First-principles data

| crystal | symmetry | system | method | result |
|---|---|---|---|---|
| trigonal In6PAs4Sb | #156 | ε = +2.4% along [0001], all other strain components zero | PET-OMat-S (machine-learned potential) | energy relative to the unstrained cell 4.690 meV/atom; uniaxial stress, positive in tension 2.046 GPa |
| ZB GaAs | - | +1.5% (001) biaxial strain | GFN1-xTB (tight binding) | energy relative to the unstrained cell 2.682 meV/atom; mean in-plane stress, positive in tension 1.168 GPa |
| hexagonal Zn4Ga2O7 (zinc gallium oxide) | #194 | ε = +1.5% along [11-20], all other strain components zero | MACE-MPA-0 (machine-learned potential) | energy relative to the unstrained cell 1.660 meV/atom; uniaxial stress, positive in tension 2.971 GPa |
| tetragonal BaPbHf2O6 (barium lead hafnium oxide) | #123 | applied [100]–[001] shear of +3.6% | PBEsol | energy relative to the unstrained cell 4.562 meV/atom; shear stress 2.894 GPa |
| tetragonal GeO2 | - | -4.5% uniaxial strain parallel to [001] | PET-OMAD-S (machine-learned potential) | energy relative to the unstrained cell 27.14 meV/atom; uniaxial stress, positive in tension -20.94 GPa |
| rhombohedral ScInGa2O6 (scandium indium gallium oxide) | #146 | +1.6% (0001) biaxial strain | SevenNet-l3i5 (machine-learned potential) | energy relative to the unstrained cell 6.168 meV/atom; mean in-plane stress, positive in tension 5.386 GPa |
| cubic Ba2ZrTiO6 (barium zirconium titanium oxide) | #225 | +1% (001) biaxial strain | r2SCAN | energy relative to the unstrained cell 2.928 meV/atom; mean in-plane stress, positive in tension 3.338 GPa |
| trigonal Ga3P2As | #156 | +0.75% uniaxial strain parallel to [0001] | PBEsol | energy relative to the unstrained cell 0.513 meV/atom; uniaxial stress, positive in tension 1.085 GPa |